First-principles data

| formula | symmetry | system | theory | result |
|---|---|---|---|---|
| RuSc<sub>3</sub>C<sub>4</sub> | Immm | face: (0 0 1) | DFT (PBEsol) | minimum surface energy among terminations of the (001) plane 1.93 J m⁻²; Φ_(001) (most stable termination) 2.23 eV |
| stannite CdCu<sub>2</sub>SiTe<sub>4</sub> | - | - | r2SCAN meta-GGA | minimum surface energy among terminations of the (001) plane 0.316 J m⁻² |
| PbHfO4 | I41/a | - | r²SCAN+rVV10 | minimum surface energy among terminations of the (001) plane 1.212 J m⁻² |
| Sc<sub>4</sub>GeSe<sub>3</sub> | I4/mmm | face: (0 0 1) | r2SCAN meta-GGA | minimum surface energy among terminations of the (001) plane 0.51 J m⁻² |
| stannite ZnCu<sub>2</sub>SiTe<sub>4</sub> | - | - | r²SCAN+rVV10 | minimum surface energy among terminations of the (001) plane 0.407 J m⁻² |
| kesterite ZnAg<sub>2</sub>SiSe<sub>4</sub> | - | face: (0 0 1) | r²SCAN+rVV10 | minimum surface energy among terminations of the (001) plane 0.50 J m⁻²; Φ_(001) (most stable termination) 5.83 eV |
| Sc4ZrN4 | I4/m | face: (0 0 1) | DFT (PBEsol) | minimum surface energy among terminations of the (001) plane 1.39 J m⁻²; Φ_(001) (most stable termination) 2.72 eV |
| Bi<sub>2</sub>O<sub>2</sub>Te | I4/mmm | - | r²SCAN+rVV10 | minimum surface energy among terminations of the (001) plane 0.648 J m⁻² |
| AlMg<sub>2</sub>AgSe<sub>4</sub> | I-42m | - | r²SCAN+rVV10 | minimum surface energy among terminations of the (001) plane 0.606 J m⁻² |
| BaAg2GeS4 | I-42m | - | r2SCAN meta-GGA | minimum surface energy among terminations of the (001) plane 0.35 J m⁻² |
| Mn<sub>2</sub>GeC | P6<sub>3</sub>/mmc | face: (0 0 1) | r²SCAN+rVV10 | minimum surface energy among terminations of the (001) plane 1.76 J m⁻²; Φ_(001) (most stable termination) 5.29 eV |
| Sc2O | P-3m1 | face: (0 0 1) | r2SCAN meta-GGA | minimum surface energy among terminations of the (001) plane 1.35 J m⁻²; Φ_(001) (most stable termination) 3.61 eV |
| GdMgPd | P-62m | face: (0 0 1) | r2SCAN meta-GGA | minimum surface energy among terminations of the (001) plane 1.03 J m⁻² |
| SrCuF4 | I4/mcm | face: (0 0 1) | r2SCAN meta-GGA | minimum surface energy among terminations of the (001) plane 0.53 J m⁻² |
| AgCd2AlSe4 | I-42m | face: (0 0 1) | r²SCAN+rVV10 | minimum surface energy among terminations of the (001) plane 0.53 J m⁻² |
| Ti<sub>5</sub>In<sub>2</sub>N<sub>3</sub> | R-3m | face: (0 0 1) | r2SCAN meta-GGA | minimum surface energy among terminations of the (001) plane 1.01 J m⁻²; Φ_(001) (most stable termination) 3.89 eV |
| Hf<sub>2</sub>La<sub>2</sub>O<sub>7</sub> pyrochlore | - | - | r²SCAN+rVV10 | minimum surface energy among terminations of the (001) plane 1.769 J m⁻² |
| CaZrP2 | R-3m | face: (0 0 1) | r2SCAN meta-GGA | minimum surface energy among terminations of the (001) plane 1.47 J m⁻²; Φ_(001) (most stable termination) 1.57 eV |
| ZnCd<sub>2</sub>MgSe<sub>4</sub> | I-4 | - | r²SCAN+rVV10 | minimum surface energy among terminations of the (001) plane 0.63 J m⁻² |
| Ruddlesden-Popper ZrBa<sub>2</sub>O<sub>4</sub> | I4/mmm | - | r²SCAN+rVV10 | minimum surface energy among terminations of the (001) plane 0.742 J m⁻² |
| Hg3CdTe4 | P-43m | - | r²SCAN+rVV10 | minimum surface energy among terminations of the (001) plane 0.235 J m⁻² |
| GaCu<sub>2</sub>Sr | R-3m | face: (0 0 1) | r²SCAN+rVV10 | minimum surface energy among terminations of the (001) plane 0.55 J m⁻²; Φ_(001) (most stable termination) 3.13 eV |